PBEsol gives ScIn2AlN4 (C2/m) an average volume per atom of 11.2 Å³/atom.

HSE06 gives Sc2PtAg (P4/mmm) an average volume per atom of 19.0 Å³/atom.

r2SCAN predicts that Sr2CuRuFe2Si4 (C222) has an average volume per atom of 17.6 Å³/atom.

PET-OMat-S+D3(BJ) (machine-learned potential) predicts that Sb4O2S2TeSe (Cm) (uniaxial [010] strain of +2%) has an average volume per atom of 23.2 Å³/atom.

HISS+SOC predicts that BeAg2GeO4 (I-4) has an average volume per atom of 11.7 Å³/atom.

r2SCAN gives half-Heusler LiInGe (F-43m) an average volume per atom of 21.0 Å³/atom.

PBEsol gives Sc2CuAgSe4 (Cm) (3 GPa) an average volume per atom of 20.2 Å³/atom.

PBEsol predicts that TaV2MoO6 (R3) (at 5 GPa) (remark: doubtful: it relaxed to a cell whose proportions differ from the given one's by over 8%) has an average volume per atom of 10.1 Å³/atom.

PET-OMAD-S (machine-learned potential) gives Bi2ScAlO6 (R3) an average volume per atom of 12.2 Å³/atom.

PBEsol predicts that ScNb2Mn3 (P4/mmm) has an average volume per atom of 14.3 Å³/atom.

PET-MAD-S 1.6 (machine-learned potential) predicts that Ti2Rh6B (Fm-3m) has an average volume per atom of 13.4 Å³/atom.

MS0 gives CsBrF2 (R-3m) (+0.75% (0001) biaxial strain) an average volume per atom of 24.7 Å³/atom.